DFT results

Task: estimate the LAK + Boltzmann transport with a constant mean free path result for ZrNi2Al5 (space group I4/mmm) (r2SCAN lattice parameters and atomic positions) (remark: the same calculation in r2SCAN missed its lab check; so anisotropic that a polycrystal's value can lie far from the mean).
Answer: ordinary Hall effect (OHE) coefficient in a weak a-axis magnetic field at 295 K (negative for electrons) 2.84 ×10⁻¹⁰ m³/C, normal Hall coefficient at 295 K in a weak magnetic field parallel to c (negative for n-type conduction) 1.08 ×10⁻¹⁰ m³/C and direction-averaged ordinary low-field Hall coefficient RH at 295 K (negative for electrons) 2.25 ×10⁻¹⁰ m³/C

Q: What does LAK on r²SCAN geometries give for an O atom (bonded to 1 In and 3 Zn at 2.03 to 2.38 Å) in amorphous In-Zn mixed oxide with a molar In-to-Zn ratio of 1:2 (quenched structure 1, no defects) (remark: such values missed their lab check; a learned potential made the glass)?
A: The C_Q(¹⁷O) is 4.45 MHz.

Q: What does optB88-vdW//rev-vdW-DF2 give for the reaction Rh(CH2CHCH2)3* → Rh(CH2CHCH2)2(CH2CHCH)* + H* on Rh(211) (remark: the same calculation in rev-vdW-DF2 missed its lab check; it probably has a faster way to split)?
A: The activation energy from the adsorbed reactant is 0.54 eV and the transition-state energy referenced to the vapour-phase reactant is -3.62 eV.

Q: What does transition-state theory on ωB97M-V//r²SCAN+rVV10 give for the reaction CH3* + H* → CH4(g) (recombinative desorption) at a threefold atom at the trench's edge and the dimer atom that it bears (Ga-CH3 and As-H) on otherwise clean GaAs(001)-β2(2×4) (2.55 nm² cell) (remark: r2SCAN+rVV10 missed its lab check on barriers; a higher saddle may lie on the way; the surface rearranged as it relaxed)?
A: The common logarithm of the reaction rate constant over the barrier (s⁻¹) at T = 400 °C is -1.9, the common logarithm of the reaction rate constant over the barrier (s⁻¹) at T = 550 °C is 0.9 and the common logarithm of the reaction rate constant over the barrier (s⁻¹) at T = 700 °C is 2.8.

Task: estimate the HISS result for interstitial O2 in a-InGaZnO with In:Ga:Zn = 1:3:2 (site by a void, relaxed structure for q = 0: triplet O2, zero metal coordination on each O) (remark: a learned potential made the glass; not checked against measurements, and a related check on crystals missed; one site in one model).
Answer: (2−/0) thermodynamic transition level below the conduction band edge 1.10 eV, (−/0) thermodynamic transition level below the conduction band edge 1.02 eV and (2−/−) thermodynamic transition level below the conduction band edge 1.19 eV

Task: estimate the LAK + Boltzmann transport result for Mo(100) (bcc) + 8.2 at./nm² N (random deposition + anneal) (2 structures sampled and averaged, surface repeat unit of 159 Å²) (remark: the same calculation in r2SCAN missed its lab check; the bare face reconstructs in this cell).
Answer: diffuse scattering fraction 1 - p (0 for specular scattering) 0.669 and one surface's contribution to (ρ − ρ0)d in a thick film 9.00 μΩ cm nm

Task: estimate the r²SCAN+rVV10 result for a shorted capacitor with tetragonal (P42/nmc) HfO2(100) meeting the terminal Ti plane of TiN(111) at both interfaces (8 cation planes thick, clamped to the polar phase's lattice, pseudocubic indices, fourfold axis in the plane along the polar phase's long axis, rock-salt TiN strained to fit the film, abrupt single-domain model) (remark: not checked against measurements).
Answer: total energy referenced to the corresponding polar-phase capacitor 48 meV per formula unit and part of the energy relative to the polar capacitor that comes from the two interfaces and the field -0.41 J/m²

Task: estimate the transition-state theory on HSE06-D3(BJ)//r²SCAN+rVV10 result for the reaction O-H* + MoOF4 → O-MoOF3* + HF at a full inhibitor layer of bis(dimethylamino)dimethylsilane (bound by SiMe2(NMe2)2 + H* → SiC4H12N* + C2H7N; 2.1 per nm²), less one molecule per cell, on amorphous SiO2 with 4.1 OH per nm² (1.45 nm² cell, gas at 10 Pa) (remark: not checked against measurements; one patch of a glass that a learned potential made; the reference layer relaxed to a lower form; the slab has a lower form; with estimated vibrations).
Answer: decadic logarithm of the reverse reaction rate constant, k in s⁻¹, at 400 °C 10.7, EA (Arrhenius) for volatile product desorption at 400 °C 0.36 eV, log10(k_des/s⁻¹) of the gaseous product at 400 °C 12.4 and log10 of the fraction of impinging molecules that react at 400 °C -5.2

Q: What does scalar-relativistic r²SCAN give for an isolated neutral As–W atom pair (head-on approach along the lowest potential curve found, at the stated c.m. energy) (remark: not checked against measurements)?
A: The classical turning point at 300 eV is 0.899 Å, the classical turning point at 1000 eV is 0.668 Å and the classical turning point at 3000 eV is 0.4942 Å.

Q: What does transition-state theory with Eckart tunneling on PW6B95-D3(BJ)//ωB97X-D3(BJ) give for the gas-phase formation of SiHI2OCH3 and H2 from SiH2I2 and CH3OH by protonolysis (remark: the same calculation in ωB97M-V missed its lab check on rates)?
A: The log10 of the high-pressure-limit rate constant (cm³ molecule⁻¹ s⁻¹) at 100 °C is -29.9, the log10 of the high-pressure-limit rate constant (cm³ molecule⁻¹ s⁻¹) at 200 °C is -26.7, the log10 of the high-pressure-limit rate constant (cm³ molecule⁻¹ s⁻¹) at 300 °C is -24.6 and the log10 of the high-pressure-limit rate constant (cm³ molecule⁻¹ s⁻¹) at 400 °C is -23.0.

Q: What does DD-PBE0 on HSE06 geometries give for the C_Si–Vac_Si complex in diamond cubic Si (space group Fd-3m) (charge +1, spin 1/2, about C3v symmetry, nucleus: Si with 4 Si at 2.35 to 2.36 Å, 6.16 Å from the atom with the most spin, mean of 3 alike) (remark: sensitive to the k-mesh; the isotropic part lacks core polarization)?
A: The isotropic HFCC of ²⁹Si is -2.25 MHz and the ²⁹Si anisotropic HFCC A_aniso (A∥ = A_iso + 2A_aniso) is -1.40 MHz.

Task: estimate the r²SCAN+rVV10 result for (3-dimethylaminopropyl)dimethylindium adsorbed on amorphous InGaZnO4 with 6.9 OH per nm² (adsorbed as the whole molecule, 0.86 per square nanometre) (remark: partly dissociated, with a bond stretched by over 18%; one small patch, and a learned potential made the glass; the surface is metastable, as it has a lower form; a bond of the surface opens).
Answer: Bader charge on the adsorbate (net, positive for electron loss) 0.10 e and vacuum level shift ΔE_vac due to adsorption 0.00 eV